Computed values

formula	space group	functional	remark	result
BePbSb2	#122	AM05	-	computed band-gap energy 0.00 eV
Cu3Rh	#65	GGA-PBEsol	without LO-TO splitting	top zone-centre optical mode 280 cm⁻¹
Ag2MgSiTe4	#121	HSE	-	V/N 31.4 Å^3/atom
Y3FeSb	Pm-3m	GGA-PBEsol	-	formation energy -0.26 eV atom⁻¹
Al4In2P3Sb3	#156	r²SCAN	-	mh* (harmonic average over directions) 0.246 m_e
CdAlNO	Pmc21	r2SCAN+D3(BJ)-ATM	-	V/N 12.7 Å^3/atom
Al3GaP3As	Pmm2	HSE12	-	computed band-gap energy 2.31 eV
B4HfTa	#191	TM	-	formation energy -0.95 eV atom⁻¹